DFT results

r2SCAN predicts that an orthorhombic Ga₄CoIrSc₂(010) slab (space group #38) (slab thickness = 8.1 Å) has an electron work function of 4.43 eV.

PBEsol predicts that a tetragonal FeLaSi₃(100) slab (space group #107) (slab thickness = 4.1 Å) has an electron work function of 3.98 eV.

LDA predicts that a rock salt ScSe(110) slab (slab thickness = 21.0 Å) has an electron work function of 3.38 eV.

r2SCAN predicts that a tetragonal GaMn₂Ge(110) slab (space group #107) (slab thickness = 7.7 Å) has an electron work function of 4.44 eV.

r2SCAN gives an orthorhombic Zn₅NiSc₆(010) slab (space group #65) (slab thickness = 20.8 Å) an electron work function of 3.87 eV.

PBEsol predicts that a trigonal Os₂SrO₆(10-11) slab (space group #162) (slab thickness = 13.6 Å) has an electron work function of 4.12 eV.

r2SCAN gives a tetragonal Pd₄RhY₅(101) slab (space group #123) (slab thickness = 6.8 Å) an electron work function of 3.58 eV.

HSE06 gives the neutral v_Ta defect (site 1 of 3) in a sheet of WTa₃Se₈ (supercell of 36 atoms) an electron work function of 5.60 eV.

PBEsol gives the (100) facet of gersdorffite-Pca21 (NiAsS) (slab thickness = 5.6 Å) an electron work function of 4.98 eV.

PBEsol predicts that a cubic TlCdLi₂(110) slab (space group #216) (slab thickness = 9.5 Å) has an electron work function of 3.98 eV.

PBEsol gives a (11-20) thin film of Al₂Y₄La (roughly 8 angstroms thick, using the ordered phase's crystallographic axes, outermost aluminum atoms replaced by gallium) an electron work function of 3.34 eV.

r2SCAN gives a rhombohedral CoIr(10-11) slab (space group #166) (slab thickness = 4.5 Å) an electron work function of 5.05 eV.

r2SCAN+D3(BJ) gives a sheet of AgGeSeS2 (space group C2/m) (2 layers) an electron work function of 5.71 eV.

rMS-RPBEl predicts that a sheet of ZrTaSn2Se8 (space group P2/m) (1 layer) (remark: doubtful) has an electron work function of 5.31 eV.

HSE06 predicts that a hexagonal Ag₆Y₂Ca(10-10) slab (space group #191) (slab thickness = 21.0 Å) has an electron work function of 3.67 eV.

r2SCAN gives a monoclinic Zn₂AuPd₈(001) slab (space group #12) (slab thickness = 5.9 Å) an electron work function of 4.62 eV.

PBEsol predicts that a (100) thin film of Al₂Mo₂Ti (around 10 Å in thickness, indices relative to the ordered structure's axes) has an electron work function of 4.34 eV.

LDA gives a tetragonal ZnNi₂V(110) slab (space group #123) (slab thickness = 3.6 Å) an electron work function of 4.74 eV.

rVV10 gives a 2D sheet of tetragonal Nb₅Se₂ (space group #139) (layer count 2) an electron work function of 4.22 eV.

r2SCAN predicts that the (101) surface of rutile WO2 (space group P42/mnm) (7.1 Å film) has an electron work function of 3.85 eV. Experiment gives WO2 (P21/c) a work function of 4.95 eV.

LDA gives a rhombohedral ZrHf₃CN₂(11-20) slab (space group #160) (slab thickness = 4.8 Å) an electron work function of 3.13 eV.

r2SCAN predicts that a tetragonal MoW₅(110) slab (space group #123) (slab thickness = 8.9 Å) has an electron work function of 4.87 eV.

r2SCAN gives an orthorhombic AlZn₂PdPt₂Ti₃(010) slab (space group #38) (slab thickness = 12.8 Å) an electron work function of 4.49 eV.

PBEsol gives the (10-10) surface of TaNiSi (space group P-62m) (5.3 Å film) an electron work function of 4.08 eV.

r2SCAN+SOC gives the (101) surface of HfTaC2 (space group P4/nmm) (9.0 Å film) an electron work function of 4.30 eV.

HSEsol+SOC predicts that a monoclinic W₃HfC₄(010) slab (space group #12) (slab thickness = 7.8 Å) has an electron work function of 4.21 eV.

PBEsol predicts that the (110) surface of W5Mo4 (space group I4/mmm) (13.3 Å film) has an electron work function of 4.72 eV.

r2SCAN predicts that the (100) surface of WPt2Ni (space group I4/mmm) (7.6 Å film) has an electron work function of 5.44 eV.

rev-vdW-DF2 gives a hexagonal AlNb₄GeC₂(11-20) slab (space group #187) (slab thickness = 6.3 Å) an electron work function of 4.00 eV.

HSE06 gives the (100) surface of Pd4CuIn (space group C2/m) (12.5 Å film) an electron work function of 4.37 eV.

PBEsol gives the (311) facet of blue gold (In₂Au) (slab thickness = 5.9 Å) an electron work function of 4.22 eV.

HSE12 gives a tetragonal Au₅MgSr(100) slab (space group #119) (slab thickness = 10.7 Å) an electron work function of 4.24 eV.